Task: estimate the HSE06 result for LaSbO4 in P21/c.
Answer: calculated energy band gap 4.96 eV

Task: estimate the HSE06 result for Ni3Pd3Se8 in R-3m.
Answer: calculated energy band gap 0.00 eV

Task: estimate the HSE06 result for AlCdSbSe in R3m, rhombohedral.
Answer: calculated energy band gap 1.27 eV

Task: estimate the HSE06 result for Pt2NiF11 in Ibam, orthorhombic.
Answer: calculated energy band gap 0.09 eV

Q: What does HSE06 give for CoHoB5O10 in P2_1/c, monoclinic (remark: 4f levels left out)?
A: The calculated energy band gap is 5.05 eV.

Q: What does HSE06 give for Pu2CdO8 in C2/m, monoclinic?
A: The calculated energy band gap is 2.51 eV.

Task: estimate the HSE06 result for WPuN3 in Ama2, orthorhombic.
Answer: calculated energy band gap 0.94 eV

Q: What does HSE06 give for Cs4SrMg3F12 in R-3m?
A: The calculated energy band gap is 8.96 eV.

Task: estimate the HSE06 result for NbBrCl3 in C2/m, monoclinic.
Answer: calculated energy band gap 1.99 eV

Q: What does r2SCAN+rVV10 give for C18H15ClN2 in P-1, triclinic?
A: The calculated energy band gap is 2.47 eV.

Task: estimate the HSE06 result for Tl2NaF7 in R-3m, rhombohedral.
Answer: calculated energy band gap 3.60 eV

Q: What does r2SCAN+U give for Co3Li2O6 in Cc, monoclinic?
A: The calculated energy band gap is 1.56 eV.

Task: estimate the HSE06 result for SnMnCs2Te4 in Fddd, orthorhombic.
Answer: calculated energy band gap 1.67 eV

Task: estimate the HSE06 result for Sm3OSF5 in Pm, monoclinic (remark: 4f levels left out).
Answer: calculated energy band gap 4.70 eV

Q: What does r²SCAN give for Sn3La6N2 in I4/mmm, tetragonal?
A: The calculated energy band gap is 0.00 eV.

Task: estimate the GW (G0W0@r2SCAN) result for Sc4Ba3O9 in R-3m, rhombohedral.
Answer: calculated energy band gap 5.48 eV

Q: What does HSE06 give for LaPO4 in I41/a?
A: The calculated energy band gap is 6.88 eV.
When LaPO4 (P21/c) is measured, the band gap is 8.7 eV.

Task: estimate the HSE06 result for Pd5SrGe3 in Cmcm, orthorhombic.
Answer: calculated energy band gap 0.00 eV

Q: What does HSE06 give for HfBaSe3 in C2/c, monoclinic?
A: The calculated energy band gap is 0.54 eV.

Task: estimate the HSE06 result for InCuTe2 in Pmn2_1, orthorhombic.
Answer: calculated energy band gap 0.35 eV
In the lab, InCuTe2 (chalcopyrite, I-42d) shows a band gap of 0.95 eV (298 K).

Task: estimate the HSE06 result for MnCu3Se4 in I-42m, tetragonal.
Answer: calculated energy band gap 0.00 eV

Q: What does r2SCAN+rVV10 give for In2Te2S in I4_1md, tetragonal?
A: The calculated energy band gap is 1.47 eV.

Task: estimate the HSE06 result for Na3PuO6H2 in Fdd2, orthorhombic.
Answer: calculated energy band gap 3.61 eV

Q: What does r²SCAN give for TaNbFe2B2 in Amm2?
A: The calculated energy band gap is 0.00 eV.